With HSE06, we obtain for C on O's site in a stack of monoclinic HfO2(010) between TiN(001) electrodes with 3.7 more O per nm² (interface #1, 9.9 Å from the electrode's outermost atomic layer, in the monoclinic phase of HfO2, CN = 3 (Hf), 9.4×10¹³/cm²) (remark: one site in one model; not checked against measurements) a defect formation energy at the Fermi energy of the electrode relative to graphite and O2 molecules of 8.86 eV.
Calculations on H on O's site in a stack of amorphous HfO2 and amorphous SiO2 between TiN(001) electrodes with 1.7 more O per nm² (2.1 Å from the electrode's outer plane at interface 2 (with the amorphous SiO2), at a site bonded to 1 Si + 1 Ti, 8.6×10¹³ per cm²) with LAK (remark: one site in one model; not checked against measurements) yield a ΔEf at the gate-electrode Fermi level, H2 and O2 molecules as references of 4.43 eV.